DFT results

| Compound | Space group | System | Functional | Atomic volume [A^3/atom] |
|---|---|---|---|---|
| HfSeH2 | R-3m | -3% (0001) biaxial strain | MACE-MPA-0+D3(BJ) (machine-learned potential) | 11.8 |
| Ga3AlN4 | P3m1 | +2.4% biaxial strain in the (0001) plane | r2SCAN | 11.6 |